Cd4ZnO5 [R3m]
functional: r2SCAN
average electron effective mass: 0.07 m₀

FrPN₂ [#15]
functional: r2SCAN
average electron effective mass: 0.37 m₀

Fr2LiAcCl6 [Fm-3m]
functional: r2SCAN+rVV10
average electron effective mass: 0.36 m₀

PuBr₂Cl₆ [#15]
functional: r2SCAN+rVV10
average electron effective mass: 39.00 m₀

scandium indium iridium oxide ScInIrO₆ [#163]
functional: r2SCAN
average electron effective mass: 3.30 m₀

Ba5PtAs2O [Cmc21]
functional: r2SCAN+rVV10
average electron effective mass: 1.10 m₀

lithium barium neptunium selenide LiBaNpSe₃ [#63]
functional: r2SCAN+rVV10
average electron effective mass: 0.44 m₀

barium chromium niobium oxide Ba₂CrNbO₆ [#194]
functional: r2SCAN+U
average electron effective mass: 1.50 m₀

KNa2IrO4 [I-4]
functional: r2SCAN
average electron effective mass: 1.30 m₀

potassium hafnium fluoride K₅Hf₂F₁₃ [#12]
functional: r2SCAN
average electron effective mass: 0.64 m₀

C₈H₁₂CdCl₂N₆O₆ [#2]
functional: r2SCAN+rVV10
average electron effective mass: 31.00 m₀

KMnBr₂F [#123]
functional: r2SCAN+U+rVV10
average electron effective mass: 0.38 m₀

ordered Cs₁.₅Rb₀.₅HgSn [#6]
functional: r2SCAN
average electron effective mass: 0.77 m₀

potassium scandium gallium fluoride K₂ScGaF₆ [#225]
functional: r2SCAN
average electron effective mass: 1.90 m₀

LiBC₂O₄F₂·2H₂O [#14]
functional: r2SCAN+rVV10
average electron effective mass: 6.50 m₀

KF4 [P4/mbm]
functional: r2SCAN
average electron effective mass: 1.80 m₀